trigonal ordered GaSe0.75S0.25 (P3m1) (sheared by +5.4% between the [11-20] and [0001] axes) was studied in PBE+D3(BJ), where its mh* (harmonic average over directions) equals 0.251 m₀, its energy difference ΔE with respect to the unstrained lattice equals 2.110 meV/atom and its τ equals 0.455 GPa.